chain-C6 adsorbed on Mo(110), chain-C6: a chain of bare carbon atoms
functional: rev-vdW-DF2
remark: this method missed its lab check
formation energy (against CH4(g) and H2(g)): 6.62 eV

aqueous Si-N scission with H3PO4 as the etching species (Si(NH2)3-NHBH2 cluster for SiBN), 3 further explicit waters, etchant at 1 mol/L, associative path
functional: ωB97M-V/SMD//B3LYP-D4
remark: this method missed its lab check
Gibbs energy of the reactant complex relative to the separated reactants (25 °C): -8.0 kJ/mol
Gibbs energy of the first transition state relative to the separated reactants (Si-O forms and H transfer, 25 °C): 21.7 kJ/mol
Gibbs energy of the first intermediate relative to the separated reactants (adduct, 25 °C): -70.3 kJ/mol
Gibbs energy of the second transition state relative to the separated reactants (H transfer, 25 °C): 29.1 kJ/mol
Gibbs energy of the second intermediate relative to the separated reactants (adduct, 25 °C): 25.1 kJ/mol
Gibbs energy of the third transition state relative to the separated reactants (Si-N breaks, 25 °C): 27.4 kJ/mol

(42-63) twin boundary in hexagonal close-packed ruthenium
functional: DFT-r2SCAN
shortest Ru-Ru distance: 2.33 Å

amorphous In-Ga-Zn oxide (In:Ga:Zn = 4:1:1), O atom (bonded to 2 In, 1 Ga and 1 Zn; to 3 In and 1 Zn without the defect; 1.79 Å from the defect) at interstitial H (charge -1; as a hydroxyl; nearest metals In at 2.4 Å, Zn at 2.5 Å, In at 2.5 Å, In at 2.8 Å and In at 2.9 Å)
functional: DFT-r2SCAN
remark: such values missed their lab check; a learned potential made the glass; metals trap two of the electrons, and in HSE06 such forms are almost never as stable as charge +1; includes a lasting rearrangement of the glass
quadrupole coupling C_Q of ¹⁷O: -1.46 MHz
field-gradient asymmetry η: 0.49

a shorted capacitor of polar (Pca21) Hf0.5Zr0.5O2 (001) between O-ended IrO2(100) electrodes, 8 cation planes thick, ordered alloy, rutile IrO2 strained to fit the film, abrupt single-domain model, polarization counted from cubic fluorite, polarized from bottom to top, with one O vacancy in the outermost layer at the top interface, one per 79 Å², neutral cell, planes counted from the interface that the polarization points away from
functional: r2SCAN+rVV10
remark: not checked against measurements; the film became distorted at an interface
density of states at the Fermi level in cation plane 1: 0.052 per eV per cation
density of states at the Fermi level in cation plane 2: 0.0031 per eV per cation
density of states at the Fermi level in cation plane 3: 0.00037 per eV per cation
density of states at the Fermi level in cation plane 4: 2.5e-05 per eV per cation
density of states at the Fermi level in cation plane 5: 1.4e-05 per eV per cation
density of states at the Fermi level in cation plane 6: 0.00013 per eV per cation

a free-standing (100) film of 6 cation layers cut from polar orthorhombic (Pca21) HfO2, polar axis c, with 1 HCl taken up on each face per 25 Å² cell
functional: r2SCAN+rVV10
remark: not checked against measurements
mean bond length of Cl bound to 2 cations (at the surface): 2.58 Å
mean Bader charge of Cl bound to 2 cations (at the surface): -0.65 e
mean bond length of O bound to 2 cations (at the surface): 1.98 Å
mean Bader charge of O bound to 2 cations (at the surface): -1.22 e
mean bond length of O bound to 3 cations (at the surface): 2.11 Å
mean Bader charge of O bound to 3 cations (at the surface): -1.32 e

carbon-bridged OSG (SiCOH) with bridging CH2:O = 1:3 (model Si32C16O48H32), one He atom, at one cell's lowest site, centred 2.57 Å from the nearest atom of the undisturbed glass, closest contact He to H 2.59 Å, at rest
functional: r2SCAN+rVV10
remark: the glass is a bond-switching model
harmonic wavenumber of the guest with the glass held still (highest mode): 140 cm-1
harmonic wavenumber of the guest with the glass held still (2nd highest mode): 80 cm-1

amorphous Ga-Zn mixed oxide with a molar Ga-to-Zn ratio of 5:1, O atom (of a hydroxyl; neighbours Ga at 1.86 Å (which has 4 O), Ga at 1.90 Å (5 O); H at 0.983 Å; 0.98 Å from the defect) at interstitial H (charge +1; as a hydroxyl; nearest metals Ga at 2.4 Å, Ga at 2.6 Å, Ga at 2.6 Å, Ga at 2.8 Å and Ga at 3.4 Å)
functional: DFT-r2SCAN
remark: such values missed their lab check; a learned potential made the glass; includes a lasting rearrangement of the glass
quadrupole coupling C_Q of ¹⁷O: 7.90 MHz
field-gradient asymmetry η: 0.49

gas-phase reaction Co(CO)2(NO)(thf) → Co(CO)(NO)(thf) + CO, thf: tetrahydrofuran
functional: a collision-limit estimate on ωB97M-V//PBE0-D3(BJ)
remark: not checked against measurements; the functionals disagree widely; spin-contaminated
log10 of an upper bound on the high-pressure rate constant in s⁻¹ (200 °C): 7.7
log10 of an upper bound on the high-pressure rate constant in s⁻¹ (300 °C): 9.5
log10 of an upper bound on the high-pressure rate constant in s⁻¹ (400 °C): 10.7

orthorhombic iridium monosilicide [Pnma], (102) face, outer planes as cut: Ir/Si/Si/Ir at depths of 0.0/0.1/0.4/0.5 Å, axes: 5.6 × 3.3 × 6.3 Å
functional: RPBE//rev-vdW-DF2
remark: not checked against measurements
surface energy: 2.17 J/m2

isolated Zn atom on suspended graphene with a 555-777 reconstructed double vacancy, where it lands
functional: r2SCAN+rVV10
remark: the spin state depends on the k-mesh
Hirshfeld moment of Zn: 0.00 μB
net spin moment: 0 μB

CF3COOH adsorbed on bare NiSi(010), in the setting Pnma, whose b is the shortest axis, coverage 0.89 per nm², intact
functional: r2SCAN+rVV10
remark: not checked against measurements; the thin slab distorts; the surface is metastable, as it has a lower form; at best metastable, as a reacted form is lower in r2SCAN+rVV10
adsorption energy (negative if bound): -2.36 eV

antipolar orthorhombic Pbca HfO2 with a cerium cation fraction of 6.25%, clamped to the polar phase's (001) plane at -2% biaxial strain, in its own lowest orientation, one quasi-random Hf30Ce2O64 cell
functional: r2SCAN+rVV10
effective coordination number of Ce: 6.8
mean bond length of Ce: 2.260 Å
effective coordination number of Hf: 6.8
mean bond length of Hf: 2.136 Å
effective coordination number of O: 3.4
mean bond length of O: 2.140 Å

NbNi3 [Pmmn], r2SCAN structure, axes a < c < b
functional: PBEsol + Boltzmann transport with a constant mean free path
remark: not checked against measurements
transverse orbital magnetoresistance Δρ/ρ (averaged over three axes, with field times mean free path at 100 T nm): 0.98 %
transverse orbital magnetoresistance Δρ/ρ (averaged over three axes, with field times mean free path at 1000 T nm): 33 %
longitudinal orbital magnetoresistance Δρ/ρ (averaged over three axes, with field times mean free path at 100 T nm): 0.42 %
longitudinal orbital magnetoresistance Δρ/ρ (averaged over three axes, with field times mean free path at 1000 T nm): 11 %

monoclinic zirconium(IV) oxide [P21/c], Mg_Zr, in its lowest form at each charge
functional: DFT-HSE06
remark: not checked against measurements
transition level above valence band (0/-2): 1.39 eV
pressure coefficient of the transition level's height above the valence band (0/-2): 5 meV/GPa
pressure coefficient of the transition level's depth below the conduction band (0/-2): -8 meV/GPa

orthorhombic Rh3Te2 [Cmcm], r2SCAN structure, axes a < c < b
functional: DFT-r2SCAN
ballistic conductance per area (across the (001) plane): 0.374 ×10¹⁵ S/m²
ballistic conductance per area (across the (100) plane): 0.632 ×10¹⁵ S/m²
ballistic conductance per area (across the (010) plane): 0.373 ×10¹⁵ S/m²
ballistic conductance per area (across the (110) plane): 0.612 ×10¹⁵ S/m²
ballistic conductance per area (across the (101) plane): 0.583 ×10¹⁵ S/m²
ballistic conductance per area (across the (011) plane): 0.369 ×10¹⁵ S/m²

orthorhombic LuPt2Si [Pnma], r2SCAN structure, axes c < b < a
functional: DFT-HSE06
ballistic conductance per area (across the (001) plane): 0.367 ×10¹⁵ S/m²
ballistic conductance per area (across the (100) plane): 0.233 ×10¹⁵ S/m²
ballistic conductance per area (across the (010) plane): 0.391 ×10¹⁵ S/m²
ballistic conductance per area (across the (110) plane): 0.309 ×10¹⁵ S/m²
ballistic conductance per area (across the (101) plane): 0.323 ×10¹⁵ S/m²
ballistic conductance per area (across the (011) plane): 0.344 ×10¹⁵ S/m²

gaseous IO⁺, triplet, cation of: iodine monoxide
functional: ωB97X-D3(BJ)
zero-point energy: 0.055 eV
harmonic wavenumber: 888 cm-1

NH2/NH-terminated β-Si3N4(0001) (6.0 NH2 nm⁻², 6.0 NH nm⁻²), loss peak (mostly the Mo-N stretch of N bonded to Mo and Si) in the infrared difference spectrum (after less before, reacting groups only, field normal to the surface, 20 cm-1 line width) of the step N-MoF5* + NH3 → N-MoF4(NH2)* + HF (earlier: MoF6 binds at N-H and loses F as HF; one surface proton had also moved), 1.5 nm² cell
functional: r2SCAN+rVV10
remark: such values missed their lab check in r2SCAN+rVV10; the product may have lower forms
harmonic wavenumber: 1106 cm-1

α-aluminum(III) oxide, V_Al, charge 0, spin 3/2, about C3 symmetry, nucleus: Al with 6 O at 1.76 to 2.08 Å, 1.94 Å from the atom with the most spin, mean of 3 alike
functional: r2SCAN on HSE06 geometries
remark: the ground state is unsure; the isotropic part lacks core polarization
isotropic ²⁷Al hyperfine coupling a: -5.66 MHz
axial ²⁷Al hyperfine coupling b (A∥ = a + 2b): 0.35 MHz

Hg3NbF6 [P-31m], r2SCAN structure
functional: r2SCAN + Boltzmann transport with a constant mean free path
remark: not checked against measurements; without dispersion, so weakly bound layers or chains may lie too far apart
transverse orbital magnetoresistance Δρ/ρ (averaged over three axes, with field times mean free path at 100 T nm): 0.80 %
transverse orbital magnetoresistance Δρ/ρ (averaged over three axes, with field times mean free path at 1000 T nm): 25 %
longitudinal orbital magnetoresistance Δρ/ρ (averaged over three axes, with field times mean free path at 100 T nm): 0.10 %
longitudinal orbital magnetoresistance Δρ/ρ (averaged over three axes, with field times mean free path at 1000 T nm): 2.6 %

LiSrGe2 [Pnma], r2SCAN structure, axes b < a < c
functional: DFT-r2SCAN
mean Fermi velocity: 6.39 ×10⁵ m/s

gas-phase dissociative ionization e⁻ + SnHMe2 → SnHMe⁺ (rearranged) + CH3 + 2 e⁻
functional: ωB97M-V//ωB97X-D3(BJ)
remark: not checked against measurements
thermochemical threshold energy at 0 K: 8.85 eV

isolated slab with 6 metal-atom layers built from bulk ferroelectric Pca21 HfO2 in the (001) orientation, polar axis c, 1×2 cell, with 2 × (OH⁻ added on the positive face and H⁺ added on the negative face), doped with 1 Zr for Hf per 52 Å² cell, dopants in the outermost cation layer at the polarization's negative face
functional: r2SCAN+rVV10
remark: not checked against measurements
solution energy (taking up monoclinic ZrO2 and giving off monoclinic HfO2): -0.162 eV per Zr